DFT results

Calculations on a nanosheet of monoclinic BiIn3Sb2Te9 in #8 (1-layer slab) with rVV10 yield a theoretical lowest direct bandgap of 0.577 eV.

With HSE06, we obtain for orthorhombic CuInS2 (copper indium disulfide) in #62 a theoretical lowest direct bandgap of 1.401 eV. In the lab, CuInS2 (chalcopyrite, I-42d) shows a band gap of 1.5 eV.

Calculations on the (010) surface plane of orthorhombic YbBr2 (ytterbium dibromide) in #60 (8.1 Å thick film) with TM (remark: 4f levels left out) yield a theoretical lowest direct bandgap of 4.311 eV.

Calculations on a nanosheet of monoclinic TeSe2 in #5 (5 layers thick) with HISS yield a theoretical lowest direct bandgap of 2.042 eV.